First-principles data

tetragonal CsK2MnO4 [I-42m] by HSE06 => maximum atom-resolved spin moment 1.799 μ_B
rhombohedral KCrSe2 [R-3m] by r2SCAN => maximum atom-resolved spin moment 2.954 μ_B
Ru3Co [Imm2] by HSE03 => DOS near EF (about ±0.2 eV) 0.721 states/eV per atom, electron spin polarization in an energy window around EF -6.43 %, maximum atom-resolved spin moment 2.095 μ_B
hexagonal FeWP2 [P63/mmc] by LDA (remark: doubtful: the average over energy may be far from the value at the Fermi level itself, and can even change the other way) => DOS near EF (about ±0.4 eV) 0.714 states/eV per atom
monoclinic MgCdGe2As4 [C2], I-4 ordering by DD-r2SCANH => calculated energy gap 1.07 eV
rhombohedral Ba2Pd6SiAs [R-3m] by HSE06 => frequency of the lowest Γ-point optical mode (negative values denote imaginary frequencies) 54.42 1/cm
C22F14 [P21/c], -1% biaxial strain in the (010) plane by LDA => me* 3.21 m_0
triclinic RbKC2 [P-1] by HSE06 => calculated energy gap 4.77 eV
cubic Rh2AgGe [Pm-3m] by SevenNet-l3i5 (machine-learned potential) => formation energy -0.18 eV per atom
orthorhombic Sc7Ni2Te2 [Imm2], ε_[100] = -1.5%, uniaxial by r2SCAN => calculated energy gap 0.00 eV
hexagonal Sc3P2Bi [P63/mmc] by PET-OMat-S (machine-learned potential) => V/N 21.3 A^3/atom
AlB4NAs4 [R3m], at 5 GPa by HSE06 => V/N 13.1 A^3/atom
rhombohedral SnSi6C3 [R3m] by rev-vdW-DF2 => V/N 14.8 A^3/atom
Cd3ZnS2Te2 [R3m] by PBEsol => V/N 27.7 A^3/atom
rhombohedral AlBi2Se4 [R-3m], at the lattice parameters of InBi2Se4 by rVV10 => c33 28.70 GPa, c44 13.87 GPa, isotropic Poisson ratio (VRH) 0.275
GeS2 [I-42d], +2% biaxial strain in the (100) plane by DD-RSH-CAM => calculated direct gap Eg,dir 4.504 eV